Computed values

We ran DFT (PBEsol) on an In-for-Si substitution (site 5 of 5) in Ge3Si5 (P1) (1 in 20) and found that its cell length a is 3.944 Å, its unit-cell edge length b is 6.433 Å, its cell parameter along the c axis is 7.385 Å, its ⟨d⟩ from the doped site to its 4 NNs is 2.537 Å and its per-atom volume change ΔV/V0 is 1.744 %.
When AlGaF6 (R-3) is calculated with DFT (PBE), the cell length a is 5.067 Å and the cell parameter along the c axis is 12.95 Å.
When NiAg(11-20) (P-6m2) (6.7 Å film) is calculated with DFT (PBEsol) (remark: doubtful), the magnetic moment per atom is 0.25 μ_B/atom.
When the (1 0 0) facet of HfZrO4 (hafnium zirconate) (Pmmn) (5.4 Å film) is calculated with DFT (PBE), the EA is 2.19 eV.
We ran DFT (PBEsol) on a neutral vacant Th site in ThAu (Cmcm) (under +1.5% of biaxial strain in the (001) plane, 24-atom cell) and found that its average displacement of first-nearest-neighbor atoms away from the defect site is 0.053 Å and its largest displacement magnitude among host-lattice atoms is 0.243 Å.
We ran DFT (PBEsol) on cristobalite-type boron arsenate and found that its cell length a is 4.522 Å and its cell parameter along the c axis is 6.809 Å. As measured, it has a = 4.468, c = 6.81 Å (H0_7).
We ran r2SCAN meta-GGA on A15 Mo3Ga (Pm-3n) and found that its density of states within about 0.4 eV of the Fermi energy is 0.424 states/eV per atom.
When W2S3Se (Pmn21) is calculated with GFN1-xTB (tight binding), the calculated largest energy gap near the Fermi level is 1.592 eV and the calculated energy gap between occupied and unoccupied states is 1.592 eV.